crystal; symmetry; case; functional; remark; result
Ta-Cr compound TaCr2; P6_3/mmc; biaxially strained by +1.2% in the (11-20) plane; DFT (PBE); -; "density of electronic states g(E) within roughly 0.4 eV on either side of the Fermi level 0.976 states/eV per atom; total energy per atom referenced to zero strain 4.352 meV per atom; mean in-plane stress σ∥ (positive = tensile) 4.233 GPa"
ZnCoTe2 (zinc cobalt telluride); Pmmm; -; DFT (PBE); doubtful; density of electronic states g(E) within roughly 0.4 eV on either side of the Fermi level 0.942 states/eV per atom